We ran r²SCAN+rVV10//rev-vdW-DF2 on the reaction SiHF* → SiF* + H* on Si-terminated tetragonal WSi2(112) (remark: the same calculation in rev-vdW-DF2 missed its lab check; the surface itself rearranges; the barrier may be too low, as DFT didn't follow the whole path) and found that its activation energy (E_a) relative to the adsorbed reactant state is 0.71 eV. When an O atom (neighbours Zn at 1.97 Å (which has 4 O), In at 2.07 Å (5 O), In at 2.09 Å (5 O); 2.4 Å from the defect) at an O vacancy (charge +1; the missing O was bonded to 2 In, 1 Ga and 1 Zn; nearest metals Ga at 1.5 Å, Zn at 2.0 Å, In at 2.1 Å, In at 2.6 Å and Zn at 3.3 Å) in amorphous InGaZnO4 cooled from the melt at 3 K/ps is calculated with r2SCAN (remark: not checked against measurements; a learned potential made the glass; this form is never the stable one in HSE06), the Fermi contact coupling A_iso of ¹⁷O is -34.3 MHz, the oxygen-17 principal hyperfine parameter A of smallest magnitude is -27.5 MHz, the ¹⁷O hyperfine principal value (intermediate in magnitude) is -28.0 MHz and the principal ¹⁷O HFCC (largest in magnitude) is -47.4 MHz. We ran PW6B95-D3(BJ)//ωB97X-D3(BJ) on the intermediate complex on the reactant side of the transition state for the gas-phase insertion SiH2I2 + SiH2 → SiH3SiHI2 (calculated as a singlet) (remark: not checked against measurements) and found that its enthalpy relative to the separated reactants at 298 K is -63.0 kJ mol⁻¹. When interstitial nickel in monoclinic hafnia (space group P21/c) (charge 0, atom: Ni with 4 O at 1.87 to 2.31 Å and 5 Hf at 2.59 to 2.75 Å, part of the defect) is calculated with PBEsol ΔSCF on r²SCAN geometries (remark: such values missed their lab check, which had only other elements; less sure, as charge may have moved towards the hole), the Ni 2p XPS chemical shift vs. interstitial Ni (q = +2) is -3.46 eV. We ran HSE06-D3(BJ)//r²SCAN+rVV10 on the reaction O-H* + Hf(MeCp)2Me(OMe) → O-Hf(MeCp)2Me* + MeOH (Hf(MeCp)2Me(OMe) = methoxo(methyl)bis(methylcyclopentadienyl)hafnium) on Cu2O(100) with 5.6 bridging OH per nm² (a model of copper's native oxide) (1.43 nm² cell) (remark: not checked against measurements) and found that its reaction energy before product desorption, relative to the separated reactants is -0.93 eV, its ΔE, separated reactants → separated products is -0.68 eV and its desorption energy of the gaseous by-product is 0.25 eV. We ran RPBE//rev-vdW-DF2 on RuH2(PF3)2* → RuH(PF3)2* + H* on the Al-terminated RuAl(100) surface (remark: this method puts whole depositions too far uphill) and found that its ΔE_rxn (species adsorbed separately) is 0.59 eV. When the reaction Mo((CH3)3CN)2(N(CH3)2)2* + O* → Mo((CH3)3CN)2(CH3NCH2)(N(CH3)2)* + OH* on Mo(321) is calculated with harmonic transition-state theory on rev-vdW-DF2 (remark: this method missed its lab check on barriers; only an estimate, as no saddle converged), the log10 of the site-normalized forward rate constant in s⁻¹ at unit coverages, 200 °C is 2.1, the log10 of the site-normalized forward rate constant in s⁻¹ at unit coverages, 300 °C is 3.8, the log10 of the site-normalized forward rate constant in s⁻¹ at unit coverages, 400 °C is 5.0 and the log10 of the reverse rate constant in s⁻¹ at 300 °C, per site at unit coverages is -2.3. We ran r²SCAN+rVV10 on one Kr atom in borophosphosilicate glass (BPSG) with 3 B and 2 P atoms per 14 Si atoms (Si28B6P4O75 cell) (at rest in the lowest-energy site of one cell, centered 3.09 Å from the nearest atom of the pristine glass, shortest contact Kr–O 3.23 Å) (remark: the glass is a bond-switching model) and found that its net Bader charge of the krypton atom is 0.02 e, its largest atomic displacement u_max (glass atoms only) is 0.13 Å and its E_strain (glass) is 0.01 eV. When MoLu6Sb2 (space group P-62m) (cell and coordinates from the r²SCAN meta-GGA) is calculated with r²SCAN + Boltzmann transport with a constant mean free path (remark: this method missed its lab check; without dispersion, so weakly bound layers or chains may lie too far apart; a component's sign depends on the scattering that is assumed; the bands' parts of the mean Hall coefficient nearly cancel, so unequal scattering could change even its sign; so anisotropic that a polycrystal's value can lie far from the mean), the ordinary low-field Hall coefficient R_H for B ∥ a at 295 K (negative for electrons) is -59.7 ×10⁻¹⁰ m³/C, the ordinary weak-field Hall coefficient at 295 K with the field along the c axis (negative for electron-like carriers) is 34.2 ×10⁻¹⁰ m³/C and the direction-averaged ordinary low-field Hall coefficient R_H at 295 K (negative for electrons) is -28.4 ×10⁻¹⁰ m³/C. When tetrakis(ethylmethylamido)hafnium adsorbed on dried a-SiO2 with strained, exposed Si sites and 1.4 free OH/nm² (supercell area of 1.45 nm²) is calculated with transition-state theory on optB88-vdW//r²SCAN+rVV10 (remark: not checked against measurements; one patch of a glass that a learned potential made; the slab has a lower form), the Arrhenius desorption activation energy of the intact molecule at 250 °C is 3.51 eV, the log10[k_des,mol (s⁻¹)] at 150 °C is -17.8, the log10[k_des,mol (s⁻¹)] at 250 °C is -9.8, the log10[k_des,mol (s⁻¹)] at 350 °C is -4.4 and the log10[k_des,mol (s⁻¹)] at 450 °C is -0.5. We ran r²SCAN+rVV10 on pyridine adsorbed on W(110), with half a layer of O in threefold hollows (2×1) (molecular adsorption, coverage 0.88 nm⁻²) (remark: not checked against measurements) and found that its E_ad (negative values indicate attraction to the surface) is -1.29 eV. When the etch step (*Ge)2SiF2 + HF(g) → (*Ge)SiF3 + *GeH (HF breaking the Si-Ge back bond; once the site has reacted with 1 F2; Ge in place of three of the site's Si neighbours) on Si(100)-(2×1), with one F on each dimer atom (1.18 nm² cell) is calculated with transition-state theory on r²SCAN+rVV10 (remark: this method missed its lab check on barriers), the log10 of the rate in s⁻¹ at which a free site reacts over the barrier with the gas at 1 Torr, 25 °C is -10.9, the log10 of the rate in s⁻¹ at which a free site reacts over the barrier with the gas at 1 Torr, 250 °C is -5.2, the log10 of the rate in s⁻¹ at which a free site reacts over the barrier with the gas at 1 Torr, 600 °C is -2.1, the lg(k/s⁻¹) at 25 °C, reactant already adsorbed is -6.7, the lg(k/s⁻¹) at 250 °C, reactant already adsorbed is 1.2 and the lg(k/s⁻¹) at 600 °C, reactant already adsorbed is 5.4.